DFT results

With LAK on r2SCAN geometries, we obtain for an O atom (bonded to 2 In and 2 Zn; 3.85 Å from the defect) at an O vacancy (charge 0; the missing O was bonded to 2 In and 2 Ga; nearest metals Ga at 1.5 Å, Ga at 1.9 Å, In at 2.4 Å, In at 2.5 Å and Zn at 3.5 Å) in amorphous mixed oxide of indium, gallium and zinc in the atomic proportions 4:2:3 (remark: such values missed their lab check; a learned potential made the glass; it may ionize in a larger cell) a ¹⁷O C_Q of -1.95 MHz. With scalar-relativistic r2SCAN, we obtain for an isolated Mn⁰–La⁰ atom pair (lowest state found, referenced to the free atoms) (remark: not checked against measurements; r2SCAN's free La atom has a configuration that isn't the lowest in CCSD(T)) an E_int at R = 1.6 Å of 4.372 eV, an E_int at R = 1.8 Å of -0.120 eV and an E_int at R = 2 Å of -1.196 eV. With HSE06, we obtain for Ta substituting for B (Ta_B) in hexagonal boron nitride a maximum stable charge state, q_max of 2 e and a lowest value of q among the stable charge states of -2 e. Calculations on the reaction Ru(cymene)(chd)* → Ru(cyclo[C(CH(CH3)2)CHCHC(CH2)CHCH])(chd)* + H* on Ru(0001) precovered with 10.1 H per nm² (1.59 nm² cell, chd: 1,3-cyclohexadiene, cymene: p-cymene) with RPBE//rev-vdW-DF2 (remark: the search may have missed a lower arrangement of the layer) yield a TS energy shift, covered minus clean surface, gas-referenced of 0.39 eV. With PBEsol, we obtain for the coherent interface of Ir(111) with Ru(0001) (heterointerface cell of 1:1 surface cells at 0°, Ru lattice strained to fit by 0.5% and 0.5%) (remark: the same calculation in r2SCAN missed its lab check; an idealized interface) a thermodynamic work of adhesion of 5.82 J m⁻². Calculations on the gas-phase reaction SiH3(OiPr) → SiH4 + Me2CO with ωB97M(2)//PBE0-D3(BJ) (remark: not checked against measurements) yield a HTS − H_reactants at 298 K, single step of 283.1 kJ/mol. With r2SCAN, we obtain for C at the Σ = 5 (310)[001] symmetric tilt grain boundary in bcc Mo (interstitial occupancy, solute areal density of 6.37×10¹⁴ cm⁻²) (remark: the solute changed the boundary's structure) a smallest distance between an carbon atom and any molybdenum atom of 2.23 angstrom, a net atomic charge of the C solute from Bader analysis of -1.49 e and a grain boundary expansion relative to the clean boundary, measured along the boundary normal of 0.17 angstrom. With PBE0-D3(BJ), we obtain for the gas-phase reaction Al(C2H5)2(acac) → Al(C2H5)2 + acac (acac: acetylacetonate) (remark: not checked against measurements) a 298 K enthalpy of reaction of 559.2 kJ/mol and a molar reaction entropy at 298 K, 1 bar of 227 J/(mol K). Calculations on an O atom (bonded to 3 In and 1 Zn; to 2 In and 2 Zn without the defect; 3.58 Å from the defect) at an O vacancy holding one H (charge +1; as H on metal; the missing O was bonded to 3 In and 1 Zn; nearest metals In at 2.0 Å, In at 2.3 Å, In at 2.5 Å, Zn at 2.6 Å and Zn at 2.6 Å) in amorphous indium-zinc oxide (1:1 In:Zn) with HSE06 on r2SCAN geometries (remark: such values missed their lab check; a learned potential made the glass) yield a ¹⁷O C_Q of -1.29 MHz. With r2SCAN, we obtain for the Ag interstitial (Ag_i) in anatase titanium dioxide (remark: the spin is unsure; a lower state may be missing) a number of singly occupied orbitals in the +3 charge state of 0.0, a number of singly occupied orbitals in the +2 charge state of 1, a number of singly occupied orbitals in the +1 charge state of 0.0 and an Ag site-projected magnetic moment inside the PAW augmentation sphere, defect charge +2 of 0.39 μ_B. With B2GP-PLYP-D3(BJ)//ωB97X-D3(BJ), we obtain for the gas-phase dissociative electron attachment e⁻ + SiMe3(vinyl) → SiMe2(vinyl) + CH3⁻ (remark: not checked against measurements) an Eth (thermochemical, 0 K) of 3.83 eV. With HSE06 on r2SCAN geometries, we obtain for a Ga atom (bonded to 5 O at 1.85 to 2.26 Å) in low-density amorphous InGaZnO4 (5.53 g/cm³) (no defects, quench #8) (remark: such values missed their lab check; a learned potential made the glass) a ⁷¹Ga quadrupole coupling constant (C_Q) of 26.3 MHz.